[HSE06+D3] GdFeO3-type YTiO3: formation energy from the elements = -3.5 eV/atom
[r2SCAN+rVV10] Y2Mg2S5 [Cmcm]: formation energy from the elements = -2.1 eV/atom
[r2SCAN] CsCuVSe3 [Cmc21]: formation energy from the elements = -0.9 eV/atom
[r2SCAN] BaAu2Ge2 [I4/mmm]: formation energy from the elements = -0.5 eV/atom